Computed values

We ran r2SCAN+rVV10 on La5BiS4 (space group I4/mmm, no. 139) (remark: metallic, and in good metals electrons carry most of the heat) and found that its B/G is 1.88, its longitudinal sound velocity is 4.55 km s⁻¹, its transverse speed of sound is 2.54 km s⁻¹, its average speed of sound is 2.83 km s⁻¹, its ΘD is 279 K and its κph,min is 0.59 W/m·K.

When Ra2NiPoO6 (space group R-3m, no. 166) is calculated with r2SCAN+U, the Ni-site μ_spin magnitude (incl. SOC) is 1.64 μB.

When Sr2ZnZrSe5 (space group Cmc21) is calculated with r2SCAN+rVV10, the ΔEf is -1.8 eV per atom.

When LaAgTeS (space group R-3m, no. 166) is calculated with r2SCAN with spin–orbit coupling, the spin splitting of the valence band is 0.00 meV, the valence-band spin-splitting coefficient α is 0.00 eV Å, the SOC-induced conduction-band spin splitting is 0.00 meV and the k-linear conduction-band spin-splitting coefficient is 0.00 eV Å.

We ran DFT (r2SCAN) on CeNi9In2 (space group P4/mbm, no. 127) (remark: metallic, and in good metals electrons carry most of the heat) and found that its B/G is 2.26, its longitudinal sound velocity is 5.20 km s⁻¹, its transverse speed of sound is 2.75 km s⁻¹, its average speed of sound is 3.07 km s⁻¹, its ΘD is 384 K and its κph,min is 1.1 W/m·K.

We ran r2SCAN with spin–orbit coupling on C12H16N2O4 (space group P21/c, no. 14) and found that its spin splitting of the valence band is 0.00 meV, its valence-band spin-splitting coefficient α is 0.00 eV Å, its SOC-induced conduction-band spin splitting is 0.00 meV and its k-linear conduction-band spin-splitting coefficient is 0.00 eV Å.

When Ba3InAlSn2 (space group Imm2, no. 44) is calculated with DFT (r2SCAN), the bandgap calculated with spin–orbit coupling (SOC) is 0.00 eV.

When SrMg2Zn2Ge2 (space group R-3m, no. 166) is calculated with DFT (r2SCAN), the 3d-projected electron count per Zn site in the occupied bands is 10, the normalized first moment of the occupied Zn 3d projected density of states about EF is -8.09 eV, the 4s-projected electron count per Ge site in the occupied bands is 1.7, the normalized first moment of the occupied Ge 4s projected density of states about EF is -8.85 eV, the 4p-projected electron count per Ge site in the occupied bands is 4.2 and the normalized first moment of the occupied Ge 4p projected density of states about EF is -2.93 eV.

When AgScF4 (space group Cmmm, no. 65) is calculated with DFT (r2SCAN), the mean atoms-in-molecules (AIM) basin volume for Ag is 19.8 Å^3, the mean atoms-in-molecules (AIM) basin volume for Sc is 8.4 Å^3 and the mean atoms-in-molecules (AIM) basin volume for F is 16.1 Å^3.

We ran DFT (r2SCAN) on Sc2RuZn (space group Fm-3m) and found that its bare Drude plasma energy is 4.68 eV, its position of the lowest plasmon resonance is 13.65 eV, its fraction of incident sunlight absorbed by an opaque specimen is 44 %, its visible light transmittance of a 10 nm film is 26 % and its avg. Im ε_inter for λ from 800 to 2500 nm is 29.

We ran r2SCAN+rVV10 on Cs6Dy21S34Cl (space group C2/m) and found that its nearest-neighbour bond length d(Dy–S) is 2.61 Å and its nearest-neighbour bond length d(Cs–Cl) is 3.39 Å.

We ran DFT (r2SCAN) on AgPdAs2O7 (space group C2, no. 5) and found that its b-axis hole mass mh,b is 2.2 m0, its mh at 19° to the (001) plane normal is 5.8 m0 and its hole band mass in a direction inclined at 19° to [100] is 12 m0.

When Fe3Ni3Pd2 (space group Pmmm, no. 47) is calculated with DFT (r2SCAN), the resistivity–mean free path product along the worst axis is 11.8 ×10⁻¹⁶ Ω m² and the spin polarization of the current is 70 %.

When CaNiAu (space group Imma) is calculated with DFT (r2SCAN), the Ni–Ni nearest-neighbor distance is 2.61 Å, the nearest-neighbour bond length d(Ni–Au) is 2.65 Å and the nearest-neighbour bond length d(Ca–Ni) is 2.98 Å.

We ran r2SCAN+rVV10 on Tl5Te2At (space group I4/mcm, no. 140) and found that its EFG Vzz (Te) is 5.59 ×10²¹ V/m², its η of the EFG at Te is 0.09, its EFG Vzz (At) is 10.7 ×10²¹ V/m² and its η of the EFG at At is 0.00.

We ran DFT (r2SCAN) on ordered HfGa1.5Al1.5 (space group Pmmm, no. 47) and found that its nearest-neighbour bond length d(Ga–Al) is 2.81 Å, its nearest-neighbour bond length d(Hf–Ga) is 2.83 Å and its nearest-neighbour bond length d(Hf–Al) is 2.85 Å.

We ran r2SCAN+U on Cs3UCl6 (space group P21/c, no. 14) and found that its electron m* at 3° relative to the c axis is 0.63 m0, its CB effective mass me* at 3° from the a* direction is 0.67 m0 and its electron effective mass along b is 0.68 m0.

We ran DFT (r2SCAN) on CaY3Ir8 (space group R3m) and found that its Ir–Ir nearest-neighbor distance is 2.65 Å, its nearest-neighbour bond length d(Y–Ir) is 3.09 Å and its nearest-neighbour bond length d(Ca–Ir) is 3.12 Å.

When Ag2BeSnTe4 (space group I-42m) is calculated with r2SCAN+rVV10, the mean atoms-in-molecules (AIM) basin volume for Ag is 24.6 Å^3, the mean atoms-in-molecules (AIM) basin volume for Be is 3.2 Å^3, the mean atoms-in-molecules (AIM) basin volume for Sn is 26.4 Å^3 and the mean atoms-in-molecules (AIM) basin volume for Te is 39.9 Å^3.

When Fe2P2O7 (iron(II) pyrophosphate) (space group P-1, no. 2) is calculated with r2SCAN+U, the d ln μ/d ln V of the magnetic moment μ is 0.04 and the bulk modulus of elasticity is 93.8 GPa.

When Ti6CoNi5 (space group C2/m, no. 12) is calculated with DFT (r2SCAN), the ΔEf is -0.4 eV per atom.

When TlCoCl3 (thallium cobalt trichloride) (space group P63/mmc, no. 194) is calculated with r2SCAN+U shifted to the HSE06 gap, the threshold energy for direct absorption of 1 per micrometer is 4.30 eV, the calculated energy difference ΔE (absorption onset minus band gap) is 0.08 eV, the threshold energy for direct absorption of 10 per micrometer is 5.17 eV, the direct absorption coefficient at 589 nm is 0.00 per μm and the ideal PCE at 0.5 μm absorber thickness (direct transitions only) is 0.0 %.

When Cu11Mg4O15 (space group Pmm2, no. 25) is calculated with r2SCAN+U, the energy above hull (E_hull) is 34 meV/atom and the crystallographic density Dx is 5.78 g/cm^3.

When Ba2PdCuAl4 (space group Amm2, no. 38) is calculated with DFT (r2SCAN), the magnitude of CQ(Cu) is 11.1 MHz and the highest NQR transition frequency for Cu is 6.20 MHz.